DFT results

| compound | space group | case | experiment | theory | result |
|---|---|---|---|---|---|
| Mg$_{2}$InO$_{4}$ | P1 | - | - | r2SCAN meta-GGA | density 4.90 g/cm³; energy above competing phases 104 meV/atom; cohesive energy 4.71 eV/atom |
| ZrGe$_{7}$ | Pmma | - | - | r2SCAN meta-GGA | density 5.65 g/cm³; energy above competing phases 131 meV/atom; cohesive energy 4.21 eV/atom; states at Fermi level 0.25 per eV per atom |
| Cr2InSi | P-1 | - | - | r2SCAN meta-GGA | density 6.33 g/cm³; energy above competing phases 53 meV/atom; cohesive energy 3.60 eV/atom; states at Fermi level 0.48 per eV per atom |
| AgSbSe | P2$_{1}$/c | - | - | r²SCAN+rVV10 | density 6.60 g/cm³; energy above competing phases 70 meV/atom; cohesive energy 2.98 eV/atom; states at Fermi level 0.00 per eV per atom |
| Cs$_{2}$K$_{3}$Ti$_{2}$F$_{13}$ | Cm | - | - | r2SCAN meta-GGA | density 3.10 g/cm³; cohesive energy 4.68 eV/atom |
| CdGa$_{2}$ZrO$_{6}$ | C2/c | - | - | r2SCAN meta-GGA | density 6.34 g/cm³; cohesive energy 5.31 eV/atom |
| Fe$_{2}$AlS$_{4}$ | R3m | - | - | r2SCAN meta-GGA | density 3.56 g/cm³; energy above competing phases 34 meV/atom; cohesive energy 4.30 eV/atom; states at Fermi level 0.57 per eV per atom |
| Ni$_{2}$Cr$_{2}$Se$_{5}$ | C2/m | - | - | r²SCAN+rVV10 | density 6.28 g/cm³; energy above competing phases 7 meV/atom; cohesive energy 4.04 eV/atom |
| ZnSnSe$_{2}$ | Pmn2$_{1}$ | - | - | r²SCAN+rVV10 | density 5.70 g/cm³; energy above competing phases 15 meV/atom; cohesive energy 3.28 eV/atom |
| Y$_{2}$Mn$_{3}$P$_{4}$ | R$\bar{3}$m | - | - | r²SCAN+rVV10 | density 4.51 g/cm³; energy above competing phases 117 meV/atom; cohesive energy 4.74 eV/atom; states at Fermi level 0.07 per eV per atom |
| BeGa$_{2}$SiN$_{4}$ | Pc | - | - | r2SCAN meta-GGA | density 4.89 g/cm³; energy above competing phases 68 meV/atom; cohesive energy 5.12 eV/atom |
| RuIr$_{11}$ | P$\bar{1}$ | - | - | r2SCAN meta-GGA | density 21.68 g/cm³; energy above competing phases 7 meV/atom; cohesive energy 7.07 eV/atom; states at Fermi level 0.83 per eV per atom |
| polonium(IV) oxide (PoO$_{2}$) | Fm$\bar{3}$m | - | density 8.9 g/cm³ | r2SCAN meta-GGA | density 9.87 g/cm³; cohesive energy 3.63 eV/atom |
| Ir3Cu5 | Cmmm | - | - | r2SCAN meta-GGA | density 14.58 g/cm³; energy above competing phases 168 meV/atom; cohesive energy 4.94 eV/atom; states at Fermi level 0.79 per eV per atom |
| NaHgAs | P6$_{3}$mc | - | - | r²SCAN+rVV10 | density 7.50 g/cm³; energy above competing phases -1 meV/atom; cohesive energy 1.99 eV/atom; states at Fermi level 0.03 per eV per atom |
| Sc$_{2}$Mn$_{3}$Co | P6$_{3}$/mmc | no spin | - | r2SCAN meta-GGA | density 6.46 g/cm³; cohesive energy 3.66 eV/atom; states at Fermi level 0.793 per eV per atom |
| VPtSi | Pnma | - | - | DFT-LDA | density 11.21 g/cm³; energy above competing phases 14 meV/atom; states at Fermi level 0.47 per eV per atom |
| BiRhRuO$_{6}$ | P1 | - | - | r²SCAN+rVV10 | density 8.06 g/cm³; energy above competing phases 66 meV/atom; cohesive energy 4.68 eV/atom; states at Fermi level 0.15 per eV per atom |
| CoBe$_{2}$Si | Fm$\bar{3}$m | - | - | r2SCAN meta-GGA | density 4.81 g/cm³; energy above competing phases 271 meV/atom; cohesive energy 4.24 eV/atom; states at Fermi level 0.32 per eV per atom |
| Na$_{6}$Mn$_{3}$Si$_{2}$O$_{10}$ | P1 | - | - | r²SCAN+U | density 2.98 g/cm³; energy above competing phases 75 meV/atom |
| AlTi2N3 | I4/mmm | - | - | r2SCAN meta-GGA | density 4.99 g/cm³; energy above competing phases 136 meV/atom; cohesive energy 6.26 eV/atom; states at Fermi level 0.27 per eV per atom |
| La$_{2}$HfO$_{4}$ | Fd$\bar{3}$m | - | - | r2SCAN meta-GGA | density 7.25 g/cm³; energy above competing phases 259 meV/atom; cohesive energy 6.88 eV/atom; states at Fermi level 0.37 per eV per atom |
| BaIrTe$_{3}$ | Pnma | - | - | r2SCAN meta-GGA | density 7.72 g/cm³; energy above competing phases 144 meV/atom; cohesive energy 4.11 eV/atom; states at Fermi level 0.59 per eV per atom |
| InGa3Se6 | P1 | - | - | r²SCAN+rVV10 | density 5.14 g/cm³; energy above competing phases 10 meV/atom; cohesive energy 3.48 eV/atom |